Calculated properties

At the r2SCAN level, a defect pair of O on the N site and a N vacancy defect in wurtzite AlN (P63mc) (charge 0) shows a Bader charge of one N atom 3.5 Å from the defect center of -2.39 e, a Bader charge of one N atom 3.7 Å from the defect center of -2.40 e, a Bader charge of one N atom 3.8 Å from the defect center of -2.39 e, a N Bader charge (mean of 2 atoms, 4.0 Å from defect centre) of -2.40 e, a N Bader charge (mean of 2 atoms, 4.3 Å from defect centre) of -2.40 e and a N Bader charge (mean of 2 atoms, 4.7 Å from defect centre) of -2.42 e. At the r2SCAN level, Bi on Si's site in β-Si3N4 (P63/m) (charge -1, atom: N with 2 Si at 1.62 Å, 1.8 Å from the defect) shows a ground-state Bader charge of N of -2.20 e and a Bader charge difference Δq of N (defective minus pristine crystal) of 0.11 e.